Computed values

HISS gives the C-Ti pair (C_Si–Ti_Si) in beta-Si₃N₄ in P6₃/m (total magnetization (μB): 0 for q = 0, 1 for q = -1, metastable minimum for q = 0) (remark: from an extrapolated curve; such barriers missed their lab check, and real ones can be far lower) an Eb,n (classical, CC diagram, q = 0 before capture) of 2.27 eV.
RPBE//r2SCAN+rVV10 predicts that the etch step *OH + *OH → *O + H2O(g) (H2O forming from OH and a neighbouring OH; once the site has reacted with 2 HF) on pristine monoclinic WO₃(001) (1.08 nm² surface cell) (remark: not checked against measurements; a better way to the gas may need less) has an E_des of the gaseous product of 1.45 eV.